Computed values

- PdSnS$_{4}$ [P2/m], two-dimensional crystal, 2-layer: HSE12s (remark: doubtful: this k-mesh is coarse for a metal) EA 5.36 eV
- PbO$_{2}$(010) surface [Pnnm], 12.5 Å thick: SCAN+rVV10 EA 7.60 eV
- Cd2Zn3S5 [C2], (100) surface, 17.6 Å film: r²SCAN EA 4.36 eV
- Sn$_{3}$TeSe$_{8}$, two-dimensional crystal: HSE06 EA 5.02 eV
- ZnO(110) surface [I4cm], 9.0 Å thick: r²SCAN EA 4.35 eV [measured: ZnO (wurtzite, P63mc): electron affinity = 4.35 eV]
- Hf$_{2}$S$_{3}$Se [Pm], two-dimensional crystal, 2-layer: rVV10 EA 5.20 eV
- Cs2FeF6 [P-3m1], (11-20) surface, 12.2 Å film: HSE06 EA 5.81 eV
- TlInTiF$_{6}$(010) surface [Cm], 12.1 Å thick: r²SCAN EA 3.98 eV
- Al$_{5}$As$_{3}$Sb$_{2}$(010) surface [Cm], 6.2 Å thick: PBEsol EA 5.11 eV
- Ga$_{2}$NP(110) surface [Pmc2$_{1}$], 15.2 Å thick: r²SCAN EA 4.11 eV
- LaVNiP$_{2}$(100) surface [I$\bar{4}$m2], 7.6 Å thick: HSE06 EA 3.66 eV
- GaAl2As3 [Pmn21], (100) surface, 8.0 Å film: optB86b-vdW EA 4.25 eV
- KRhSe2 [P-3m1], (10-10) surface, 16.5 Å film: LAK EA 2.50 eV
- VOBr2 [Immm], sheet, 1 layer: HSE06+D3(BJ) (remark: doubtful: this k-mesh is coarse for a metal) EA 6.14 eV
- FeAlO4 [I41md], (110) surface, 8.7 Å film: PBEsol (remark: not the ground state) EA 7.31 eV
- RbIO$_{2}$F$_{2}$(100) surface [Pca2$_{1}$], 8.4 Å thick: r²SCAN EA 2.06 eV
- BaCdAsF(100) surface [P4/nmm], 13.1 Å thick: HSE06 EA 2.27 eV
- Pb$_{3}$TeO$_{4}$I$_{2}$(010) surface [Amm2], 8.6 Å thick: HISS+SOC EA 4.84 eV
- ZrTiO$_{4}$(110) surface [I4$_{1}$md], 9.4 Å thick: PBEsol EA 4.46 eV
- Tl$_{2}$Cu$_{2}$SnSe$_{4}$(110) surface [Fmm2], 8.0 Å thick: LDA EA 4.58 eV
- MgV$_{2}$O$_{2}$F$_{8}$ [C2/m], two-dimensional crystal, layer count 1: r2SCAN+rVV10 EA 6.40 eV
- Bi$_{2}$Se$_{2}$Te(100) surface [Immm], 10.6 Å thick: PBEsol EA 4.62 eV
- Bi$_{2}$Te$_{3}$ [R3m], two-dimensional crystal, layer count 1: rVV10 EA 4.69 eV [measured: Bi2Te3 (R-3m): electron affinity = 5.2 eV]
- Al$_{3}$AsSb$_{2}$(10$\bar{1}$0) surface [P6$_{3}$mc], 3.7 Å thick: HSEsol EA 3.44 eV
- Li$_{2}$BrI(010) surface [Cm], 4.3 Å thick: PBEsol EA 2.06 eV
- Rb$_{4}$OBr$_{2}$(100) surface [I4/mmm], 13.5 Å thick: HSE06 EA 1.36 eV
- FrInO$_{2}$(110) surface [I$\bar{4}$2d], 6.7 Å thick: PBEsol EA 3.17 eV
- HgZn2Se2Te [P3m1], (11-20) surface, 6.3 Å film: BLYP+D3 EA 3.68 eV
- CsCdAs(100) surface [P4/nmm], 11.5 Å thick: LDA EA 2.71 eV
- BaO [P63/mmc], (10-10) surface, 11.7 Å film: PBEsol EA 1.09 eV [measured: BaO (Fm-3m): electron affinity = 1 eV]
- MgCd$_{2}$HgTe$_{4}$, thin film exposing the (11$\bar{2}$0) face, thickness: approx. 9 Å: PBEsol EA 3.95 eV
- CoPS(100) surface [Pca2$_{1}$], 8.0 Å thick: r²SCAN EA 4.91 eV